Q: What does rev-vdW-DF2 give for a bilayer of α-In2Se3 (fourfold side up) on α-In2Se3 (fourfold side down) midway between AbBcA BaCcB and AbBcA CbAaC stacking (vertical pressure P$_{z}$ = 2 GPa, site labels in bottom-up order, uppercase anions) (remark: not checked against measurements; a layer's own planes slip at some shifts, so it may keep its form only by symmetry; sensitive to the choice of valence shells)?
A: The energy (enthalpy) relative to AbBcA BaCcB stacking is 47.44 meV per unit cell and the interlayer spacing d (between the facing atomic planes) is 2.763 angstrom.